Simulation summary

According to HSE06+D3, rhombohedral bismuth(III) selenide (space group R-3m) (elements: Bi and Se) has an energy cost of the most favourable interchange of one bismuth atom and one selenium atom of 2.19 eV.